Computed values

r2SCAN+rVV10 predicts that tetragonal iron vanadium rhenium oxide (FeVReO6) (space group P-421m) has a mass density of 6.96 g/cm³, a cohesive energy of 5.92 eV per atom and a DOS at EF of 0.217 per eV per atom. DFT-PBE predicts that Ba2YCu3O7 (space group Pmmm) has a mass density of 6.25 g/cm³, an energy relative to the most stable decomposition products of 32 meV/atom, a cohesive energy of 4.92 eV per atom and a DOS at EF of 0.31 per eV per atom. In the lab, it shows a density of 6.38 g/cm³ (theoretical (fully dense) density). rev-vdW-DF2 predicts that HgBr2 (space group Cmc21) has a mass density of 6.18 g/cm³ and an energy relative to the most stable decomposition products of -103 meV/atom. When it is measured, the density is 6.053 g/cm³ (given as specific gravity). DFT (r2SCAN) gives hexagonal strontium manganese nitride (Sr3MnN3) (space group P63/m) a mass density of 4.49 g/cm³, an energy relative to the most stable decomposition products of -35 meV/atom, a cohesive energy of 4.17 eV per atom and a DOS at EF of 0.46 per eV per atom. DFT (r2SCAN) predicts that double perovskite RuCuLa2O6 has a mass density of 7.10 g/cm³, an energy relative to the most stable decomposition products of 9 meV/atom, a cohesive energy of 5.92 eV per atom and a DOS at EF of 0.13 per eV per atom. r2SCAN+rVV10 predicts that Be2OF2 (space group Cmc21) has a mass density of 2.83 g/cm³ and a cohesive energy of 5.76 eV per atom. r2SCAN+rVV10 predicts that RbSrBr3 (space group Pnma) has a mass density of 3.66 g/cm³, an energy relative to the most stable decomposition products of 27 meV/atom and a cohesive energy of 3.69 eV per atom. DFT (r2SCAN) predicts that orthorhombic Er-Pt-Zn compound ErPtZn (space group Pnma) has a mass density of 12.56 g/cm³, an energy relative to the most stable decomposition products of -77 meV/atom and a DOS at EF of 0.42 per eV per atom. DFT (r2SCAN) predicts that 9R-RuBaO3 (space group R-3m) has a mass density of 6.88 g/cm³, an energy relative to the most stable decomposition products of 6 meV/atom and a cohesive energy of 5.41 eV per atom. r2SCAN+rVV10 gives KMgInSb2 (space group P3m1) a mass density of 4.31 g/cm³, an energy relative to the most stable decomposition products of 1 meV/atom and a cohesive energy of 2.72 eV per atom. r2SCAN+rVV10 predicts that tetragonal CaN2H4 (space group I41/amd) has a mass density of 1.79 g/cm³, an energy relative to the most stable decomposition products of -80 meV/atom and a cohesive energy of 3.72 eV per atom. In the lab, it shows a density of 1.73 g/cm³. r2SCAN+rVV10 predicts that trigonal lithium chromium vanadium fluoride (LiCrVF6) (space group P-31c) has a mass density of 3.89 g/cm³, an energy relative to the most stable decomposition products of -12 meV/atom and a cohesive energy of 4.90 eV per atom. DFT (r2SCAN) gives orthorhombic rubidium zinc indium phosphide (RbZnIn2P3) (space group Ama2) a mass density of 4.32 g/cm³, an energy relative to the most stable decomposition products of 27 meV/atom and a cohesive energy of 2.88 eV per atom. DFT (r2SCAN) predicts that orthorhombic Zr-Zn-Ga compound Zr6ZnGa3 (space group Amm2) has a mass density of 6.87 g/cm³, a cohesive energy of 4.91 eV per atom and a DOS at EF of 1.021 per eV per atom. r2SCAN+rVV10 predicts that trigonal thallium plutonium bromide (Tl2PuBr6) (space group P-31m) has a mass density of 5.45 g/cm³, an energy relative to the most stable decomposition products of 54 meV/atom and a cohesive energy of 3.21 eV per atom. rev-vdW-DF2 gives RhZr3Te2 (space group P4mm) a mass density of 7.66 g/cm³, an energy relative to the most stable decomposition products of 221 meV/atom and a DOS at EF of 0.66 per eV per atom. DFT (r2SCAN) gives Ag4MoO4 (space group P-4m2) (no spin) a mass density of 6.33 g/cm³, a cohesive energy of 4.13 eV per atom and a DOS at EF of 0.035 per eV per atom. DFT (r2SCAN) predicts that CsFeSnS3 (space group Fmm2) has a mass density of 3.91 g/cm³, an energy relative to the most stable decomposition products of 41 meV/atom and a cohesive energy of 3.76 eV per atom. DFT (r2SCAN) predicts that monoclinic ordered Ba0.5Sr0.5SiO3 (space group C2/c) has a mass density of 4.31 g/cm³ and a cohesive energy of 6.18 eV per atom. DFT (r2SCAN) gives B1 BaS a mass density of 4.24 g/cm³ and a cohesive energy of 4.92 eV per atom. As measured, BaS (Fm-3m) has a density of 4.25 g/cm³ (cubic, 298 K) and a cohesive energy of 218 kcal/mol. DFT (r2SCAN) gives orthorhombic calcium tungsten molybdenum oxide (CaWMoO7) (space group Pma2) a mass density of 4.51 g/cm³, an energy relative to the most stable decomposition products of 87 meV/atom and a cohesive energy of 6.05 eV per atom. DFT (r2SCAN) predicts that cubic lutetium aluminum fluoride (LuAlF6) (space group Fm-3m) has a mass density of 4.32 g/cm³, an energy relative to the most stable decomposition products of 31 meV/atom and a cohesive energy of 5.75 eV per atom. r2SCAN+U gives trigonal FeTiB2O6 (space group P-3) a mass density of 3.33 g/cm³ and an energy relative to the most stable decomposition products of 77 meV/atom. DFT (r2SCAN) predicts that tetragonal Ba2TlSbO6 (space group I4/m) has a mass density of 7.75 g/cm³ and a cohesive energy of 4.69 eV per atom. r2SCAN+U predicts that Ba4YMn3O12 (space group R-3m) has a mass density of 5.95 g/cm³, an energy relative to the most stable decomposition products of 12 meV/atom and a DOS at EF of 0.54 per eV per atom. DFT (r2SCAN) gives Mn3NiZnGa (space group P3m1) a mass density of 7.25 g/cm³, an energy relative to the most stable decomposition products of 26 meV/atom, a cohesive energy of 3.31 eV per atom and a DOS at EF of 0.34 per eV per atom. DFT-PBE gives ZrP2S6 (space group P42/m) a mass density of 2.52 g/cm³, an energy relative to the most stable decomposition products of 8 meV/atom and a cohesive energy of 4.18 eV per atom. DFT (r2SCAN) gives orthorhombic Ni3AsP2 (space group Cmc21) (spin-paired calculation) a mass density of 6.70 g/cm³, a cohesive energy of 4.31 eV per atom and a DOS at EF of 0.48 per eV per atom. r2SCAN+rVV10 gives Rb2NdScSe4 (space group R-3m) a mass density of 4.71 g/cm³ and an energy relative to the most stable decomposition products of 26 meV/atom. DFT (r2SCAN) predicts that KTcOF3 (space group Cmcm) has a mass density of 3.77 g/cm³, an energy relative to the most stable decomposition products of 105 meV/atom and a cohesive energy of 4.56 eV per atom. DFT (r2SCAN) predicts that monoclinic thorium nitride (ThN2) (space group C2/c) has a mass density of 10.05 g/cm³, an energy relative to the most stable decomposition products of 146 meV/atom and a cohesive energy of 6.46 eV per atom. DFT (r2SCAN) predicts that rhombohedral thallium aluminum telluride (TlAl3Te5) (space group R3m) has a mass density of 4.99 g/cm³, an energy relative to the most stable decomposition products of 93 meV/atom and a cohesive energy of 3.16 eV per atom.